Simulation summary

## ZnTiTeO6 (P321, no. 150)
r2SCAN results
E_form: -1.96 eV per atom

## SrSnSe2 (P21/c)
r2SCAN+rVV10 results
density ρ: 5.14 g/cc
ΔE vs. competing phases: 9 meV atom⁻¹
cohesive energy per atom: 4.11 eV per atom

## PtZnAl4As4 (I-4, no. 82)
r2SCAN results
bulk modulus K: 76 GPa

## magnesium heptaboride (Imma, no. 74)
r2SCAN+rVV10 results
net magnetization: 0.00 μB per atom

## Ti4Cd3ZnB7 (Cmcm, no. 63)
r2SCAN results
degree of elongation of the equilibrium particle shape: 1.04
equilibrium morphology flatness: 2.94
relative area of the most exposed facet family in the Wulff construction: 58 %
surface energy weighted by Wulff facet area fractions: 1.32 J/m²
5 nm particle formation energy: -0.616 eV per atom
ECS sphericity: 0.75

## NiAlSi (F-43m, no. 216)
r2SCAN results
shear modulus: 71 GPa
E: 185 GPa

## NaSrZnSiC6 (P-3m1, no. 164)
r2SCAN results
net magnetization: 0.00 μB per atom

## Ag23InBAs7S32 (Cm, no. 8)
r2SCANh results
average volume per atom: 22.2 Å3/atom

## RhAuAl2 (Cmme), (110) surface
r2SCAN results
workfunction: 5.01 eV

## Mo4GaSi7 (Pm, no. 6), slab: large
r2SCAN results
remark: −1.09 eV on another face
H2O adsorption energy (r2SCAN): -0.85 eV

## sodium hexachlorohafnate (R-3, no. 148)
HSE06+D3 results
E_form: -2.10 eV per atom
expt.: Na2HfCl6 (phase not stated): formation enthalpy -1857 kJ/mol, or -2.139 eV/atom (298 K)

## Cs2LiAlAs2 (Ibam, no. 72)
r2SCAN+rVV10 results
indirect-gap exciton binding energy corrected for screening by lattice polarization: 0.1361 eV
binding energy of the lowest excitonic state corrected for screening by lattice polarisation: 0.1361 eV
phonon-screened radius of the lowest exciton: 5.8 Å
relative reduction in binding energy of the lowest exciton (direct or indirect) due to ionic screening: 34 %
upper phonon energy cutoff capturing nine-tenths of the lattice contribution to screening: 39 meV

## Hf3TaPd5 (P4/nmm, no. 129), C interstitial (C_i)
r2SCAN results
binding energy for single-C insertion: 0.74 eV
excess volume of the cell with one added C atom over the pristine cell: 7.0 Å³
M_tot(host cell + one C atom) − M_tot(host cell): 0.00 μB

## LiVW3S8 (P63/mmc, no. 194)
r2SCAN results
average volume per atom: 18.1 Å3/atom

## Ba2PbWO6 (C2/m, no. 12)
HSEsol results
computed band-gap energy: 2.80 eV

## GeMo31O47N (P1)
r2SCAN+U results
shear modulus: 61 GPa
E: 167 GPa

## YScAl (Pnma, no. 62)
r2SCAN results
bulk modulus K: 64 GPa

## Ba2AuAs (Fm-3m), elements: metals
r2SCAN results
lowest energy change on exchanging the positions of two dissimilar atoms: 1.05 eV

## YBiO3 (R3c, no. 161)
r2SCAN results
average volume per atom: 15.9 Å3/atom

## ordered NbHg0.5Zn2.5 (P4/mmm, no. 123)
r2SCAN+rVV10 results
net magnetization: 0.00 μB per atom

## (0001)-oriented CsMg4SbTe3 surface (P-3m1, no. 164)
r2SCAN+rVV10 results
remark: about 2.4 eV more on a face of like energy
ionisation energy I at the semilocal level: 1.29 eV
electron affinity E_ea calculated with a semilocal XC functional: -0.21 eV

## Be4PoSe3 (Pmm2)
r2SCAN+rVV10 results
net magnetization: 0.00 μB per atom

## PbBi5O7(NO3)4F (P1, no. 1)
HSE06 results
computed band-gap energy: 2.36 eV

## (001)-oriented Y2HfSnW2O12 surface (P2, no. 3)
r2SCAN results
remark: may be polar
surface energy: 0.80 J/m²